Calculated properties

Formula & Space group & System & Method & Remark & Result \\
\hline
Ag & Fm-3m & Ni migration by the vacancy mechanism, on Ag's site, paired with a vacancy of Ag & r²SCAN & - & Bader atomic charge of nickel in the transition-state configuration 0.21 e; μ(Ni) at the transition state 1.04 μB; saddle-point relaxation volume -7.4 Å³; nearest nickel-silver distance at the transition state 2.58 Å \\
MoSi2 & I4/mmm & cleavage through a sheet of Ni on Mo sites in the (001) plane, C11b structure, 2.44 Ni per nm² or 1 per 4 primitive cells of the plane, neutral cell, cut between atomic planes 1.33 Å apart, with Si outermost on both sides, with Ni on the relaxed surface after cleaving & r²SCAN & - & Bader charge on Ni -0.53 e; nearest Ni–Si separation 2.246 Å; height of nickel relative to the outermost substrate atom -1.58 Å \\
OsAl & Pm-3m, no. 221 & vacancy-mediated migration of Ni, on Os's site, paired with a vacancy of Os & r²SCAN & - & Bader atomic charge of nickel in the transition-state configuration -0.90 e; μ(Ni) at the transition state 0 μB; saddle-point relaxation volume -0.2 Å³; nearest nickel-aluminum distance at the transition state 2.58 Å; nearest nickel-osmium distance at the transition state 2.89 Å \\
amorphous Al$_3$O$_3$N with one added Ni atom & - & charge 0, mean over cells & r²SCAN & a learned potential made the glass & Ni Bader charge, initial configuration of migration -0.12 e; N↑ − N↓ in the initial state of migration 0.0 μB; nearest-neighbor distance of Ni in the initial state of migration 1.88 Å; elastic strain energy of the glass network at the start of migration 1.79 eV \\
amorphous InGaZnO$_4$ with one added Ni atom & - & charge +3, mean over cells' lowest sites & r²SCAN & a learned potential made the glass & Bader charge of Ni 1.41 e; total magnetisation 1 μB \\
amorphous AlN with one added Ni atom & - & charge 0, mean over cells' lowest sites & r²SCAN & a learned potential made the glass & Bader charge of Ni -0.30 e; total magnetisation 0.0 μB \\
clean (010)-oriented NiSi surface (Pnma convention, b shorter than a and c) & - & surface Ni atom (bonded to 4 Si, and to Zr of the adsorbate; level with the adsorbate-free surface's top heavy atom) beside intact adsorbed ZrCp(NMe2)3, coverage 0.44 per nm² & r2SCAN on r2SCAN+rVV10 geometries & the thin slab distorts; the surface is metastable, as it has a lower form; partly dissociated, with a bond stretched by over 18% & Bader atomic charge q(Ni) in the electronic ground state -0.60 e; final-state partial charge on Ni from Bader analysis, including the charge of the core hole -0.20 e \\